DFT results

At the DD-r2SCANH with spin-orbit coupling level, ilmenite O3SnZn shows an energy by which the lowest direct gap exceeds the band gap with the DD-r2SCANH functional of 0.07 eV.
According to r2SCAN, the (11-1) surface of K2AgF4 (P21/c) has a surface formation energy of 0.27 J/m2.
According to r2SCAN, rhombohedral AlN2Zr (R-3m, no. 166) has a G-modulus of 159 GPa and an elastic modulus of 396 GPa.
According to HSE06, TiV3O9 (Cc) (remark: the magnetic order is undecided) has a maximum magnetic moment on an individual atom of 0.65 Bohr magnetons, a saturation magnetisation μ_0M_s of 0.06 T and an energy of the lowest non-ferromagnetic order relative to the ferromagnetic state of 0.0 meV per magnetic atom.
According to r2SCAN, elpasolite AlF6NaRb2 (Fm-3m, no. 225) has a density of 3.93 g/cm3, an energy above the lowest-energy combination of other phases of -46 meV atom⁻¹ and a cohesive energy of the solid of 4.60 eV atom⁻¹.
At the r2SCAN+rVV10 level, orthorhombic Bi2Cs2O5 (Imma, no. 74) shows a net magnetic moment μ of 0.00 μB per atom.
According to PBEsol+DMFT at 600 K with a fixed double counting, paramagnetic, CaMgFe4 (F-43m) (double counting: fixed, bands: pbesol, kelvin: 600) has a DMFT-calculated electronic gap of the paramagnet of 0.0 eV, a DMFT mass renormalization of 4.42, a Sommerfeld parameter γ per f.u. in dynamical mean-field theory (DMFT) of 211.2 mJ/(mol K²), a DMFT long-time local moment along one axis in the paramagnetic state, maximum over sites of 1.90 Bohr magnetons and a largest instantaneous local magnetic moment along one axis from DMFT of 2.39 Bohr magnetons.
At the r2SCAN level, monoclinic MnO4W (P2/c, no. 13) shows a density of 7.35 g/cm3, an energy above the lowest-energy combination of other phases of -89 meV atom⁻¹ and a cohesive energy of the solid of 6.06 eV atom⁻¹. Experiment gives it a density of 7.234 g/cm³ (NiWO4 type, 298 K, X-ray density, X-ray powder diffraction).